Simulation summary

Within r²SCAN, NaBa3IrO6 (R-3c) is found to have an effective mass of electrons in the (001) plane of 8.4 m₀ and a me*[001] of 5.9 m₀. Li4NiMn3(PO4)4 (Pm) was studied in r2SCAN+U, where its effective mass of electrons along the crystallographic b axis equals 3.1 m₀. Within r²SCAN, Cu2CdB2O6 (P21/c) is found to have a mn* at 13° to the bc-plane normal of 18 m₀ and an effective mass of electrons along the crystallographic b axis of 31 m₀. GaHTe (Cm) was studied in r2SCAN+rVV10, where its effective mass of electrons along the crystallographic b axis equals 0.24 m₀, its a-axis electron effective mass equals 0.31 m₀ and its me*[001] equals 2.6 m₀. tricalcium magnesium disilicate (C2/c) was studied in r²SCAN, where its electron effective mass in a direction tilted 3 degrees from the a axis equals 0.48 m₀, its effective mass of electrons along the crystallographic b axis equals 0.50 m₀ and its electron effective mass at 3° from the normal to the ab plane equals 0.56 m₀. CsAgAl2Br8 (P-3) was studied in r2SCAN+rVV10, where its effective mass of electrons in the (001) plane equals 0.38 m₀ and its me*[001] equals 0.37 m₀. Li2Rh2US6 (C2/m) was studied in r²SCAN, where its mn* at 7° to the bc-plane normal equals 1.3 m₀, its effective mass of electrons along the crystallographic b axis equals 1.7 m₀ and its me* (7° from [001]) equals 4.7 m₀. Within r²SCAN, RbTlCO3 (C2/m) is found to have an effective mass of electrons along the crystallographic b axis of 0.49 m₀, a mn* at 6° to the bc-plane normal of 1.8 m₀ and a me* (6° from [001]) of 20 m₀. Ba2LaInTe4 (P2/m) was studied in r2SCAN+rVV10, where its effective mass of electrons along the crystallographic b axis equals 0.32 m₀, its electron effective mass along [101] equals 0.34 m₀ and its electron effective mass along [10−1] equals 3.4 m₀. Within r2SCAN+rVV10, Cs3Pr2HoSe6 (C2/m) is found to have an electron effective mass at 2° from the normal to the ab plane of 0.61 m₀ and a me* perpendicular to that axis of 0.45 m₀. Within r2SCAN+U, Li3FeO2F2 (P2/c) is found to have a me*[001] of 2.5 m₀. In2GaNpBr6 (R3) was studied in r2SCAN+rVV10, where its effective mass of electrons in the (001) plane equals 46 m₀. PbCd2Br6 (C2/m) was studied in r2SCAN+rVV10, where its effective mass of electrons along the crystallographic b axis equals 0.39 m₀, its me* (4° from [001]) equals 0.55 m₀ and its mn* at 4° to the bc-plane normal equals 0.82 m₀. Within r2SCAN+rVV10, PbC12N4H10Br2 (P-1) is found to have an electron mass 15° off the [101] direction of 1.4 m₀, an electron mass 13° off the [1−1−1] direction of 3.9 m₀ and an electron mass 28° off the [110] direction of 14 m₀. Within r2SCAN+rVV10, RbGaHfSe3 (P21/m) is found to have an effective mass of electrons along the crystallographic b axis of 0.25 m₀ and an a-axis electron effective mass of 0.98 m₀. HfHTeBr (R3m) was studied in r2SCAN+rVV10, where its effective mass of electrons in the (001) plane equals 0.89 m₀ and its me*[001] equals 0.43 m₀.